DFT results

At the harmonic transition-state theory on RPBE//rev-vdW-DF2 level, HCOOH* → CHOH* + O* on Rh(211) already carrying 9.4 × 10¹⁴ CO/cm² (A = 1.07 nm²) (remark: the barrier may be too high, as the path starts above the reactants' lowest state; the reactant is unbound in this method, so this means little) shows a decadic logarithm of the forward rate coefficient in s⁻¹ at 200 °C of -16.9, a decadic logarithm of the forward rate coefficient in s⁻¹ at 300 °C of -11.9 and a decadic logarithm of the forward rate coefficient in s⁻¹ at 400 °C of -8.4. According to harmonic transition-state theory on r²SCAN+rVV10//rev-vdW-DF2, Mo(CH2CHCHCH2)2(CH2CHCHCH)(a) → Mo(CH2CHCHCH2)2(a) + CH2CHCHCH(a) on the molybdenum (110) surface (remark: the same calculation in rev-vdW-DF2 missed its lab check on barriers) has a decadic logarithm of the forward rate coefficient in s⁻¹ at 200 °C of -8.0, a decadic logarithm of the forward rate coefficient in s⁻¹ at 300 °C of -4.3, a decadic logarithm of the forward rate coefficient in s⁻¹ at 400 °C of -1.6 and a log10 of the reverse rate constant in s⁻¹ at 300 °C, per site at unit coverages of -4.0. According to harmonic transition-state theory on RPBE//rev-vdW-DF2, the reaction Zr(CH3O)(MeCp)2(CH3)* + H* → Zr(CH3O)(MeCp)(CH3)* + MeCpH* on Al-terminated D023-ZrAl3(110) (MeCpH: 1-methylcyclopentadiene) (remark: the path may rise further; only an estimate, as no saddle converged) has a log10 of the forward rate constant in s⁻¹ at 200 °C, per site at unit coverages of -6.8, a log10 of the forward rate constant in s⁻¹ at 300 °C, per site at unit coverages of -3.2, a log10 of the forward rate constant in s⁻¹ at 400 °C, per site at unit coverages of -0.8 and a log10 of the reverse rate constant in s⁻¹ at 300 °C, per site at unit coverages of -4.5. At the harmonic transition-state theory on r²SCAN+rVV10//rev-vdW-DF2 level, Ir(acac)(CO)2* → Ir(acac)(CO)* + CO* on the Ir(100) surface (acac: acetylacetonate) (remark: the same calculation in rev-vdW-DF2 missed its lab check on barriers; the barrier may be too low, as DFT didn't follow the whole path; it probably has a faster way to split) shows a decadic logarithm of the forward rate coefficient in s⁻¹ at 200 °C of 12.5, a decadic logarithm of the forward rate coefficient in s⁻¹ at 300 °C of 12.7, a decadic logarithm of the forward rate coefficient in s⁻¹ at 400 °C of 12.9, a log10 of the reverse rate constant in s⁻¹ at 300 °C, per site at unit coverages of 5.1 and a log10 of the probability of reaction per surface impingement from the gas at 300 °C of 0.0. At the harmonic transition-state theory on RPBE//rev-vdW-DF2 level, MoOBr* → MoBr* + O* on Si-terminated Mo3Si(110) with 8.9 O nm⁻² preadsorbed (A = 1.35 nm²) (remark: the surface itself rearranges; the layer has a lower arrangement that the search missed; the layer rearranges into a higher form than its reference, and a lower one may exist) shows a decadic logarithm of the forward rate coefficient in s⁻¹ at 200 °C of 5.7, a decadic logarithm of the forward rate coefficient in s⁻¹ at 300 °C of 7.0 and a decadic logarithm of the forward rate coefficient in s⁻¹ at 400 °C of 7.9. According to harmonic transition-state theory on rev-vdW-DF2, the reaction CH3CH2CH3* → CH3CH2CH2* + H* on Al/Cu-terminated θ-CuAl2(101) (remark: this method missed its lab check on barriers) has a decadic logarithm of the forward rate coefficient in s⁻¹ at 200 °C of -3.6, a decadic logarithm of the forward rate coefficient in s⁻¹ at 300 °C of -0.9, a decadic logarithm of the forward rate coefficient in s⁻¹ at 400 °C of 0.9, a log10 of the reverse rate constant in s⁻¹ at 300 °C, per site at unit coverages of 0.8 and a log10 of the probability of reaction per surface impingement from the gas at 300 °C of -13.7. According to harmonic transition-state theory on r²SCAN+rVV10//rev-vdW-DF2, the reaction Ni(CH2CHCH2)2* + H* → Ni(CH2CHCH2)* + CH3CHCH2* on Al-terminated Ni2Al3(10-11) (remark: the same calculation in rev-vdW-DF2 missed its lab check on barriers; a lower path, on which other bonds change too, may exist; an earlier saddle may be higher) has a log10 of the forward rate constant in s⁻¹ at 200 °C, per site at unit coverages of -1.3, a log10 of the forward rate constant in s⁻¹ at 300 °C, per site at unit coverages of 1.2, a log10 of the forward rate constant in s⁻¹ at 400 °C, per site at unit coverages of 2.9 and a log10 of the reverse rate constant in s⁻¹ at 300 °C, per site at unit coverages of -5.2. According to harmonic transition-state theory on RPBE//rev-vdW-DF2, SiCl4* → SiCl3* + Cl* on the Si-terminated NbSi2(10-12) surface with 6.5 CH3/nm² preadsorbed (A = 1.53 nm²) (remark: the surface itself rearranges; the barrier may be too high, as the path starts above the reactants' lowest state; may include a further rebuilding of the surface; the barrier may be too low, as DFT didn't follow the whole path; may be too fast, as any rise to the separated fragments isn't counted; the reactant is unbound in this method, so this means little) has a decadic logarithm of the forward rate coefficient in s⁻¹ at 200 °C of -7.1, a decadic logarithm of the forward rate coefficient in s⁻¹ at 300 °C of -3.6 and a decadic logarithm of the forward rate coefficient in s⁻¹ at 400 °C of -1.0. At the harmonic transition-state theory on optB88-vdW//rev-vdW-DF2 level, Si3H8(a) → SiH3SiH2SiH2(a) + H(a) on Si-terminated CoSi2(111) predosed to a coverage of 9.0 Cl atoms/nm² (A = 1.12 nm²) (remark: the same calculation in rev-vdW-DF2 missed its lab check on clean surfaces' barriers; the surface itself rearranges; the layer rearranges into a higher form than its reference, and a lower one may exist; may include a further rebuilding of the surface; a lower path may have been missed) shows a decadic logarithm of the forward rate coefficient in s⁻¹ at 200 °C of -10.2, a decadic logarithm of the forward rate coefficient in s⁻¹ at 300 °C of -6.4, a decadic logarithm of the forward rate coefficient in s⁻¹ at 400 °C of -3.7, a log10 of the reverse rate constant in s⁻¹ at 300 °C, per site at unit coverages of 0.9 and a decadic logarithm of the reactive sticking coefficient at 300 °C in the absence of blocking by the layer of -18.4. According to harmonic transition-state theory on r²SCAN+rVV10//rev-vdW-DF2, the reaction Ru(acac)2(CO)2* → Ru(CH3C(O)CC(CH3)O)(acac)(CO)2* + H* on Al-terminated RuAl(100) precovered with 11.2 H per nm² (1.61 nm² cell, acac: acetylacetonate) (remark: the same calculation in rev-vdW-DF2 missed its lab check on clean surfaces' barriers; the barrier may be far too high, as the path may not begin at the reactant's lowest pose; may be too fast, as any rise to the separated fragments isn't counted) has a decadic logarithm of the forward rate coefficient in s⁻¹ at 200 °C of -8.8, a decadic logarithm of the forward rate coefficient in s⁻¹ at 300 °C of -5.0 and a decadic logarithm of the forward rate coefficient in s⁻¹ at 400 °C of -2.2. According to harmonic transition-state theory on rev-vdW-DF2, the reaction HfCp2* → Hf(cyclo[CCHCHCHCH])(Cp)* + H* on Hf/N-terminated HfN(100) (remark: this method missed its lab check on barriers) has a decadic logarithm of the forward rate coefficient in s⁻¹ at 200 °C of 5.0, a decadic logarithm of the forward rate coefficient in s⁻¹ at 300 °C of 6.4, a decadic logarithm of the forward rate coefficient in s⁻¹ at 400 °C of 7.4 and a log10 of the reverse rate constant in s⁻¹ at 300 °C, per site at unit coverages of -0.5. According to harmonic transition-state theory on rev-vdW-DF2, bond scission in SiBr3CH3* yielding SiBr2CH3* + Br* on Si-terminated HfSi(210) (axes chosen so that b < c < a) (remark: this method missed its lab check on barriers; the saddle is mainly another motion than the bond's breaking) has a decadic logarithm of the forward rate coefficient in s⁻¹ at 200 °C of 10.2, a decadic logarithm of the forward rate coefficient in s⁻¹ at 300 °C of 10.5, a decadic logarithm of the forward rate coefficient in s⁻¹ at 400 °C of 10.8, a log10 of the reverse rate constant in s⁻¹ at 300 °C, per site at unit coverages of -8.2 and a log10 of the probability of reaction per surface impingement from the gas at 300 °C of 0.0. At the harmonic transition-state theory on optB88-vdW//rev-vdW-DF2 level, the reaction NiCp2* → Ni(cyclo[CCHCHCHCH])(Cp)* + H* on Ni/Si-terminated NiSi(111) precovered with 7.8 Ni per nm² (A = 1.54 nm²) (remark: the same calculation in rev-vdW-DF2 missed its lab check on clean surfaces' barriers; an adsorbate's ring lies on the surface, and has nearly left its metal; the barrier may be far too high, as the path may not begin at the reactant's lowest pose; may be too fast, as any rise to the separated fragments isn't counted) shows a decadic logarithm of the forward rate coefficient in s⁻¹ at 200 °C of 1.2, a decadic logarithm of the forward rate coefficient in s⁻¹ at 300 °C of 3.3 and a decadic logarithm of the forward rate coefficient in s⁻¹ at 400 °C of 4.9. According to harmonic transition-state theory on r²SCAN+rVV10//rev-vdW-DF2, the reaction Sc(N(CH3)2)3* → Sc(N(CH3)2)2* + N(CH3)2* on Sc/Si-terminated ScSi(010) (axes c < a < b) (remark: the same calculation in rev-vdW-DF2 missed its lab check on barriers) has a decadic logarithm of the forward rate coefficient in s⁻¹ at 200 °C of 2.3, a decadic logarithm of the forward rate coefficient in s⁻¹ at 300 °C of 4.2, a decadic logarithm of the forward rate coefficient in s⁻¹ at 400 °C of 5.5, a log10 of the reverse rate constant in s⁻¹ at 300 °C, per site at unit coverages of 10.8 and a log10 of the probability of reaction per surface impingement from the gas at 300 °C of 0.0. According to harmonic transition-state theory on optB88-vdW//rev-vdW-DF2, the reaction Ru(CO)5* + O* → Ru(CO)4* + CO2* on the Ru(0001) surface (remark: the same calculation in rev-vdW-DF2 missed its lab check on barriers; a ligand is bound by another atom than usual; the barrier may be far too high, as the path may not begin at the reactant's lowest pose; the path's real top is probably higher; only an estimate, as no saddle converged) has a log10 of the forward rate constant in s⁻¹ at 200 °C, per site at unit coverages of -4.1, a log10 of the forward rate constant in s⁻¹ at 300 °C, per site at unit coverages of -1.3, a log10 of the forward rate constant in s⁻¹ at 400 °C, per site at unit coverages of 0.7 and a log10 of the reverse rate constant in s⁻¹ at 300 °C, per site at unit coverages of 10.0. At the harmonic transition-state theory on optB88-vdW//rev-vdW-DF2 level, Mo(CO)6(ads) → Mo(CO)5(ads) + CO(ads) on Si-terminated MoSi2(112) (tetragonal phase) precovered with 4.8×10¹⁴ I atoms/cm² (A = 1.65 nm²) (remark: the same calculation in rev-vdW-DF2 missed its lab check on clean surfaces' barriers; may be too fast, as any rise to the separated fragments isn't counted) shows a decadic logarithm of the forward rate coefficient in s⁻¹ at 200 °C of -1.8, a decadic logarithm of the forward rate coefficient in s⁻¹ at 300 °C of 0.6, a decadic logarithm of the forward rate coefficient in s⁻¹ at 400 °C of 2.4 and a decadic logarithm of the reactive sticking coefficient at 300 °C in the absence of blocking by the layer of -12.0. According to harmonic transition-state theory on rev-vdW-DF2, the reaction AlH3(N(CH3)3)* → AlH3* + N(CH3)3* on Al/Ir-terminated IrAl(110) precovered with 2.9 CH2CHCH2 per nm² (A = 1.02 nm²) (remark: this method missed its lab check on clean surfaces' barriers; a bond is so stretched that an adsorbate may be little more than its pieces; the barrier may be far too high, as the path may not begin at the reactant's lowest pose; only an estimate, as no saddle converged; may be too fast, as any rise to the separated fragments isn't counted) has a decadic logarithm of the forward rate coefficient in s⁻¹ at 200 °C of 6.2, a decadic logarithm of the forward rate coefficient in s⁻¹ at 300 °C of 7.5 and a decadic logarithm of the forward rate coefficient in s⁻¹ at 400 °C of 8.4. At the harmonic transition-state theory on optB88-vdW//rev-vdW-DF2 level, Al(CH3)3Cl(a) → Al(CH3)2Cl(a) + CH3(a) on the nickel (111) surface (remark: the same calculation in rev-vdW-DF2 missed its lab check on barriers; a bond is so stretched that an adsorbate may be little more than its pieces; only an estimate, as no saddle converged) shows a decadic logarithm of the forward rate coefficient in s⁻¹ at 200 °C of 11.9, a decadic logarithm of the forward rate coefficient in s⁻¹ at 300 °C of 12.0 and a decadic logarithm of the forward rate coefficient in s⁻¹ at 400 °C of 12.0. According to harmonic transition-state theory on optB88-vdW//rev-vdW-DF2, the reaction Al(CH3CH(CH2)CH3)(Cp)* → Al(Cp)* + CH3CH(CH2)CH3* on Al-terminated Al3Ti(110) (remark: the same calculation in rev-vdW-DF2 missed its lab check on barriers; no saddle, as the path falls straight to the products) has a decadic logarithm of the forward rate coefficient in s⁻¹ at 200 °C of 10.3, a decadic logarithm of the forward rate coefficient in s⁻¹ at 300 °C of 10.7, a decadic logarithm of the forward rate coefficient in s⁻¹ at 400 °C of 11.0 and a log10 of the reverse rate constant in s⁻¹ at 300 °C, per site at unit coverages of 10.4. According to harmonic transition-state theory on optB88-vdW//rev-vdW-DF2, the reaction Ni(CH3N(CH3)CH2C(CH3)O)(dmap)* → Ni(dmap)* + CH3N(CH3)CH2C(CH3)O* on Ni-terminated δ-Ni2Si(100) (axes b < a < c) (dmap: 1-dimethylamino-2-propoxide) (remark: the same calculation in rev-vdW-DF2 missed its lab check on barriers) has a decadic logarithm of the forward rate coefficient in s⁻¹ at 200 °C of 9.7, a decadic logarithm of the forward rate coefficient in s⁻¹ at 300 °C of 10.4, a decadic logarithm of the forward rate coefficient in s⁻¹ at 400 °C of 10.9 and a log10 of the reverse rate constant in s⁻¹ at 300 °C, per site at unit coverages of 4.3. According to harmonic transition-state theory on RPBE//rev-vdW-DF2, the surface reaction SiH2Cl2* → SiH2Cl* + Cl* over MnP-structured RhSi(011), Si-terminated, axes b < a < c, with a preadsorbed F density of 10.1 per nm² (A = 1.58 nm²) (remark: the surface itself rearranges; the layer rearranges into a lower form than its reference; the layer has a lower arrangement that the search missed; counts from the reactant's rearranged layer; the top may be too high, as its layer is in a higher form than the reactant's; may include a further rebuilding of the surface; only an estimate, as no saddle converged; the reactant is unbound in this method, so this means little) has a decadic logarithm of the forward rate coefficient in s⁻¹ at 200 °C of -0.1, a decadic logarithm of the forward rate coefficient in s⁻¹ at 300 °C of 2.1 and a decadic logarithm of the forward rate coefficient in s⁻¹ at 400 °C of 3.6. According to harmonic transition-state theory on optB88-vdW//rev-vdW-DF2, the reaction Al(CH3)3* → Al(CH3)2* + CH3* on Al/Ni-terminated NiAl(110) precovered with 2.4 dmap per nm² (1.64 nm² cell, dmap: 1-dimethylamino-2-propoxide) (remark: the same calculation in rev-vdW-DF2 missed its lab check on clean surfaces' barriers; the layer has a lower arrangement that the search missed; the saddle has no imaginary mode on a rigid slab) has a decadic logarithm of the forward rate coefficient in s⁻¹ at 200 °C of 6.5, a decadic logarithm of the forward rate coefficient in s⁻¹ at 300 °C of 7.0 and a decadic logarithm of the forward rate coefficient in s⁻¹ at 400 °C of 7.4. According to harmonic transition-state theory on rev-vdW-DF2, SiH2I2(ads) → SiHI2(ads) + H(ads) over Si-precovered (14.4 per nm²) Ru/Si-terminated RuSi(110) of the CsCl type (A = 0.97 nm²) (remark: this method missed its lab check on clean surfaces' barriers; the surface itself rearranges) has a decadic logarithm of the forward rate coefficient in s⁻¹ at 200 °C of 7.7, a decadic logarithm of the forward rate coefficient in s⁻¹ at 300 °C of 8.5, a decadic logarithm of the forward rate coefficient in s⁻¹ at 400 °C of 9.1, a log10 of the reverse rate constant in s⁻¹ at 300 °C, per site at unit coverages of 3.6 and a log10 of the probability of reaction per surface impingement from the gas at 300 °C of -3.8. According to harmonic transition-state theory on RPBE//rev-vdW-DF2, the reaction AlH3(N(CH3)3)* → AlH2(N(CH3)3)* + H* on Al-terminated γ-TiAl(110) precovered with 6.6 I per nm² (A = 1.37 nm²) (remark: the layer rearranges into a higher form than its reference, and a lower one may exist; it may split as it lands; the surface itself rearranges; may include a further rebuilding of the surface; no saddle was found on the path; may be too fast, as any rise to the separated fragments isn't counted; the reactant is unbound in this method, so this means little) has a decadic logarithm of the forward rate coefficient in s⁻¹ at 200 °C of 12.9, a decadic logarithm of the forward rate coefficient in s⁻¹ at 300 °C of 12.9 and a decadic logarithm of the forward rate coefficient in s⁻¹ at 400 °C of 13.0.